DFT results

* ligand substitution reaction [Fe(NH2OH)(H2O)5]³⁺ + NH2OH → [Fe(NH2OH)2(H2O)4]³⁺ + H2O in water, ligand, in any protonation state: hydroxylamine: ωB97M-V/SMD//B3LYP-D4 with no outer waters (remark: this method missed its lab check; the method's mean absolute error on like measurements is 8.1 log units) binding constant expressed as log10 K at 25 °C 6.1, ΔrG⦵(25 °C) -34.9 kJ/mol
* t-HfO2:Sr (P42/nmc) with 6.25% Sr on the cation sublattice and 3.12% charge-compensating V_O on the O sublattice, epitaxial constraint: polar phase (111), biaxial strain -2%, orientation of lowest energy for this phase, 1 SQS, Hf30Sr2O62: r²SCAN+rVV10 (remark: this method missed its lab check; the tetragonal cell is distorted, and is tetragonal only on average) ⟨ε^S⟩, static relative permittivity 26.3, static εzz at fixed strain, z along the film normal and the fourfold axis at about 55° to z 27.3, lowest principal clamped static permittivity ε^S 23.8, intermediate principal component of the static permittivity tensor (clamped) 27.1, largest principal static εr at constant strain 28.1
* Cu in Fm-3m, #225, cleavage fracture on a (111) plane decorated with Rh_Cu substitutional defects, Rh coverage 4.52 atoms nm⁻² or 1 per 4 primitive 1×1 cells, no net cell charge, cleavage through a 2.06 Å interlayer gap: r²SCAN+rVV10 on r²SCAN geometries (remark: not checked against measurements) change in rigid work of separation per Rh atom relative to the pure crystal 0.20 eV, maximum traction under rigid separation (estimated at the r2SCAN peak-traction opening) 25.8 GPa, relative change in maximum cleavage stress with respect to the pristine crystal, estimated at the separation where the r²SCAN traction peaks 7.4 %
* amorphous SiO2 with a surface OH density of 4.1 nm⁻², C atom (in C12H31MoN4; bonded to N and 3 C; one of 2 alike) of reacted Mo(NtBu)2(NMe2)2 (turned into C12H31MoN4 (with H from the slab, on O)), surface coverage 0.34 nm⁻²: HSE06 ΔSCF on r²SCAN+rVV10 geometries (remark: not checked against measurements; one small patch, and a learned potential made the glass; the surface is metastable, as it has a lower form; other products may be lower) core-level C 1s binding-energy shift (relative to C bonded to N and 3 C in gaseous Mo(NtBu)2(NMe2)2) 0.00 eV
* neon–thallium neutral-atom pair in isolation, lowest-energy electronic solution found, vs. two non-interacting atoms: scalar-relativistic MP2 (remark: not checked against measurements; lacks spin-orbit coupling, which matters here) interatomic potential at 0.9 Å 163.6 eV, interatomic potential at 1 Å 106.2 eV, interatomic potential at 1.1 Å 69.59 eV, interatomic potential at 1.2 Å 44.85 eV, interatomic potential at 1.3 Å 29.04 eV, interatomic potential at 1.4 Å 18.96 eV
* Ir in Fm-3m, #225, freestanding 4-nm-thick (111)-oriented thin film, 18 ML, T = 300 K, I ∥ [10-1], atomic-sphere projection: DFT-r2SCAN (remark: a lower magnetic state may have been missed) percentage of ballistic conductance due to states more than 75% localized within 5 Å of the surface 0.0 %
* aqueous [Ni(H2PO4)(H2O)5]⁺, octahedral, triplet, ligand bound by 1 phosphoryl O, protonated at phosphoryl O ×2; ligand, in any protonation state: phosphate: B3LYP-D4/C-PCM with no outer waters bond length from Ni to the ligand's phosphoryl O 2.052 Å, distance from Ni to the nearest coordinated water oxygen 2.092 Å, Ni–H2O bond length (max) 2.102 Å
* Ru in P63/mmc, #194, interstitial nitrogen diffusion, slowest diffusion direction, parallel to the (001) plane: RPBE + harmonic transition-state theory on rescaled r²SCAN geometries and vibrations (remark: the same calculation in r2SCAN missed its lab check on diffusivities) log10 of the diffusion coefficient in m²/s at 100 °C -21.4, log10 of the diffusion coefficient in m²/s at 400 °C -14.7, log10 of the diffusion coefficient in m²/s at 800 °C -11.5, diffusion activation energy Q (from the slope of the Arrhenius plot at 400 °C) 1.12 eV, log10 of the diffusion pre-exponential factor D0 (m²/s) at 400 °C -6.3
* Rh in Fm-3m, #225, 1/2[110](001) slip: LDA on r²SCAN geometries (remark: not checked against measurements) γus (normal relaxation only) 1229 mJ/m²
* reaction [Ni(H2O)6]²⁺ + C5H7O2⁻ ⇌ [Ni(C5H7O2)(H2O)4]⁺ + 2 H2O in aqueous solution, ligand, in any protonation state: acetylacetonate: r²SCAN-D4/SMD//B3LYP-D4 with 12 explicit outer waters (remark: the same calculation in ωB97M-V/SMD missed its lab check; the method's mean absolute error on like measurements is 1.9 log units) binding constant expressed as log10 K at 25 °C 10.6
* natively oxidized Cu (modeled by Cu2O(100), 5.6 μ-OH/nm²) vs amorphous SiO2 (4.1 OH/nm²), initial uptake of tricarbonyl(trimethylenemethane)ruthenium after the inhibitor acetylacetone (enol) (100 Pa; a layer with a one-molecule gap in each cell wherever it stays), gas-phase precursor at a pressure of 10 Pa: transition-state theory on optB88-vdW//r²SCAN+rVV10 (no better than guessing on published processes) (remark: r2SCAN+rVV10 missed its lab check on sticking probabilities; first steps on ideal surfaces, not a film's selectivity; one patch of a glass that a learned potential made; the limits are for a further step that takes 1 s or no time; the reference surface relaxed to a lower form; the slab has a lower form; this approach missed its lab check on selectivity; uptake on oxidised Cu is rough) lower-bound log₁₀ uptake-rate ratio, oxidised Cu/SiO2, at 150 °C -11.6, lower-bound log₁₀ uptake-rate ratio, oxidised Cu/SiO2, at 250 °C -10.3, lower-bound log₁₀ uptake-rate ratio, oxidised Cu/SiO2, at 350 °C -8.6, upper limit of the common logarithm of the ratio of the uptake rate on oxidized copper to that on SiO2 at 150 °C -7.1, upper limit of the common logarithm of the ratio of the uptake rate on oxidized copper to that on SiO2 at 250 °C -3.5, upper limit of the common logarithm of the ratio of the uptake rate on oxidized copper to that on SiO2 at 350 °C -0.7
* gaseous RuO2, name: ruthenium dioxide: ωB97X-D3(BJ) Hirshfeld charge of the ruthenium atom 0.73 e, Hirshfeld partial charge on each oxygen atom -0.36 e
* Rh3CaB2 in P6/mmm, #191, r2SCAN lattice parameters and atomic positions: r²SCAN + Boltzmann transport with a constant mean free path (remark: this method missed its lab check; a component's sign depends on the scattering that is assumed; the bands' parts of the mean Hall coefficient nearly cancel, so unequal scattering could change even its sign) low-field ordinary Hall constant at 295 K for a field applied along the a direction (positive if hole-like) -0.654 ×10⁻¹⁰ m³/C, ordinary part of the weak-field Hall coefficient at 295 K for H//c (RH < 0 if electron-like) 1.94 ×10⁻¹⁰ m³/C, ordinary ⟨RH⟩ (295 K, B → 0, orientation average) 0.211 ×10⁻¹⁰ m³/C
* rutile TiO2, (101) film strained 25% of the way to the lattice of MoO2, space group P1, the ideal rutile cell's axes, single domain at 0 K and fixed strain: DFT-PBEsol (remark: the same calculation in r2SCAN+rVV10 missed its lab check; its symmetry isn't settled; undoped rutile TiO2 comes out much too soft) directionally averaged static relative permittivity εr 352, out-of-plane static κ 445, a-axis static dielectric constant 195, b-axis static dielectric constant 216, static relative permittivity along the c axis 650
* clean (110) surface of molybdenum, surface Mo atom (bonded to 10 Mo; level with the surface's top heavy atom; one of 16 alike): PBEsol ΔSCF on r²SCAN+rVV10 geometries Mo 3d5/2 binding energy (referenced to the Fermi level, calibrated to one measured line) 227.69 eV, ΔBE(Mo 3d5/2) vs. the substrate peak -0.21 eV
* a-InGaZnO4 model prepared by cooling at 3 K/ps, O atom (bonded to 2 In and 1 Ga at 1.85 to 2.16 Å), defect-free, melt-quenched sample 2: LAK on r²SCAN geometries (remark: such values missed their lab check; a learned potential made the glass) C_Q (e²qQ/h) of ¹⁷O -3.61 MHz